When HoMo2O9Sb in C2/c is calculated with DFT (r2SCAN), the bulk modulus B is 55 GPa. When ordered Zr1.5Ti3.5Si3 in P-62m is calculated with DFT (r2SCAN), the bulk modulus B is 141 GPa. When Hf8In4N5 in R-3m is calculated with DFT (r2SCAN), the bulk modulus B is 159 GPa. We ran r2SCAN+rVV10 on BeHgTe6Zn4 in P-421m and found that its bulk modulus B is 52 GPa. We ran DFT (r2SCAN) on La3TaN4 in C2/m and found that its bulk modulus B is 148 GPa. We ran r2SCAN+rVV10 on Tl3NbS4 in Fdd2 and found that its bulk modulus B is 20 GPa. We ran DFT (r2SCAN) on TcPt4 in I4/m and found that its bulk modulus B is 272 GPa. We ran r2SCAN+rVV10 on Pd3Te2 in Cmcm and found that its bulk modulus B is 122 GPa.